At the Quantum ESPRESSO (PBE, unrelaxed) level, RhGa (B2) under conditions of gallium richness 0.8 shows a fractional area of the dominant facet family of 49.4 %, an average work function of 4.73 eV and a spread in electron work function (EWF) of 234 meV.
At the VASP (PBEsol) level, PtAl2 (C1) under conditions of aluminum richness 1 shows a fractional area of the dominant facet family of 59.6 %, an average work function of 4.26 eV, a spread in electron work function (EWF) of 138 meV and a mean surface stress of -0.242 N/m.
At the PBE surface energies in the Wulff construction level, L1_2 Ir3Ti at Ti richness 0.05 shows a fractional area of the dominant facet family of 86.1 %.